Computed values

## amorphous InGaZnO4 (cooled at 270 K/ps), O atom (bonded to 3 In; 2.24 Å from the defect) at an O vacancy holding one H (charge -1; as H on metal; the missing O was bonded to 2 In and 1 Ga; nearest metals Zn at 1.7 Å, In at 2.0 Å, In at 2.5 Å, Zn at 3.0 Å and Ga at 3.5 Å)
HSE06 on r2SCAN geometries results
remark: such values missed their lab check; a learned potential made the glass; it may ionize in a larger cell; metals trap two of the electrons, and in HSE06 such forms are almost never as stable as charge +1
electric quadrupole coupling constant C_Q of the O-17 nucleus: 5.80 MHz